Ta3WC4 (Pm-3m) by DFT (PBEsol) (remark: without LO-TO splitting) -> maximum zone-center phonon frequency (no LO-TO splitting) 638 cm-1
Cd2Hg2SeTe3 (Pm) by WC (remark: doubtful: it includes the strain energy of another functional's geometry) -> formation energy from the elements -0.28 eV per atom
WHfO₄ (Cmmm), -0.5% biaxial strain in the (001) plane by r2SCAN+rVV10 -> N(E) within ~0.2 eV of EF 0.744 states/eV per atom
SnSSe (P6₃mc), +0.75% biaxial strain in the (0001) plane by PBE+D3(BJ) -> strain perpendicular to the (0001) plane -0.595 %
TlCsI₂ (P4/mmm) by HSE06@PBE -> calculated direct gap Eg,dir 3.651 eV
MgTiO3 (I4/mcm) by DFT (PBE) (remark: doubtful) -> electron band mass 0.81 m₀
GaAlBi2 (P3m1), -4.5% uniaxial strain along [0001] by PET-OMat-S (machine-learned potential) -> V/N 33.0 Å³/atom
CrMoB₄ (P6/mmm) by DFT (PBE) -> V/N 8.3 Å³/atom
ZnBi2TiO6 (R3) by MACE-MPA-0 (machine-learned potential) -> formation energy from the elements -1.96 eV per atom
ordered In₀.₅Ga₀.₅S, ultrathin sheet, on the lattice of InGaSe2 by HSE03 -> calculated direct gap Eg,dir 1.771 eV
8H-ZnS (P6₃mc), -1.2% biaxial strain in the (0001) plane by r2SCAN meta-GGA -> harmonic mean of the directional hole effective masses 0.467 m₀, E(ε) − E(0) 2.949 meV/atom, average in-plane stress (tensile positive) -1.910 GPa [experiment: unstrained ZnS (phase not stated): hole mass 0.58 m_e]
SnTiSe₄ (P2/m) by DFT (PBE) (remark: doubtful: it includes the strain energy of another functional's geometry) -> formation energy from the elements -0.66 eV per atom
Rh₂PtRu₃ (P3m1), -1% biaxial strain in the (0001) plane by DFT-LDA -> strain perpendicular to the (0001) plane 0.720 %
InGaP2 (P3m1) by DFT (PBEsol) -> V/N 23.1 Å³/atom
CsCl-type SnSb (Pm-3m) by PET-OMAD-S (machine-learned potential) -> formation energy from the elements 0.07 eV per atom
Al2O3 (R3m) by HSE06@PBE -> calculated band-gap energy 6.06 eV [experiment: Al2O3 (α, R-3c): band gap 8.7 eV (single crystal)]